Calculated properties

| formula | symmetry | system | theory | remark | surface energy [J/m^2] |
|---|---|---|---|---|---|
| tetragonal MgCa4 (001) | #114 | 7.7 Å film | WC | doubtful: it includes the strain energy of another functional's geometry | 0.8 |
| monoclinic tantalum(IV) oxide (TaO2) | #14 | (010) surface, 4.8 Å film | r2SCAN+D3(BJ)-ATM | - | 1.6 |
| Ga2AlN3 | C2221 | (110) surface, 12.7 Å film | PBEsol | - | 3.5 |
| monoclinic Y3Ge2Si2 (001) | #12 | 20.0 Å film | HSEsol | doubtful: it includes the strain energy of another functional's geometry | 1.2 |
| tetragonal AgErTe2 (001) | #113 | 9.4 Å film | PBEsol+D3(BJ)+U+SOC | doubtful: it includes the strain energy of another functional's geometry | 0.7 |
| hexagonal GaZn2Rh (11-20) | #194 | 10.4 Å film | GAM | doubtful: it includes the strain energy of another functional's geometry | 1.0 |
| RbGaPH | P3m1 | (11-20) surface, 5.9 Å film | PBEsol | - | 0.4 |
| rhombohedral Cu3Ir (11-20) | #166 | 3.9 Å film | r2SCAN+SOC | doubtful: it includes the strain energy of another functional's geometry | 2.2 |
| Ta2VO6 | C2/m | (010) surface, 7.4 Å film | LDA | doubtful: it includes the strain energy of another functional's geometry | 1.1 |
| orthorhombic TiZr2GeO8 (100) | #44 | 9.9 Å film | HSE06 | - | 1.0 |
| orthorhombic Ni3Pt3Co (010) | #44 | 7.2 Å film | SevenNet-0 (machine-learned potential) | - | 1.8 |
| orthorhombic Al2ZnCu2 (100) | #59 | 8.1 Å film | TM | doubtful: it includes the strain energy of another functional's geometry | 1.6 |
| orthorhombic VCa3N3 (001) | #63 | 10.0 Å film | HSE06 | - | 0.9 |
| monoclinic In2Zn4Zr3 (010) | #12 | 4.4 Å film | PET-OMat-S (machine-learned potential) | - | 1.1 |
| orthorhombic copper germanium sulphide (Cu2GeS3) | #44 | (100) surface, 3.7 Å film | PBEsol | - | 0.4 |
| rhombohedral Sn2Pb3Se4Te (11-20) | #160 | 4.3 Å film | LDA | doubtful: it includes the strain energy of another functional's geometry | 0.3 |
| SrBi2O6 | P63/mcm | (10-11) surface, 6.6 Å film | PBEsol | - | 1.0 |
| orthorhombic BiRhCa (010) | #62 | 9.3 Å film | PET-OMAD-S (machine-learned potential) | - | 0.7 |
| orthorhombic ordered Zr0.75Ti0.25O2 (100) | #65 | 10.1 Å film | rigid-ion Morse (force field) | - | 2.0 |
| Hf2CrN3 | Immm | (001) surface, 18.4 Å film | PET-OMat-S (machine-learned potential) | - | 2.2 |
| SrAg2Al2 | I4/mmm | (100) surface, 4.3 Å film | LDA | doubtful: it includes the strain energy of another functional's geometry | 1.1 |
| orthorhombic Au3Zr (100) | #59 | 12.0 Å film | MACE-MPA-0 (machine-learned potential) | - | 1.1 |
| Hf4NbN4 | I4/m | (001) surface, 4.5 Å film | HSEsol | doubtful: it includes the strain energy of another functional's geometry | 2.0 |
| rhombohedral Ga2Ag3 (0001) | #148 | 10.7 Å film | HISS | doubtful: it includes the strain energy of another functional's geometry | 0.6 |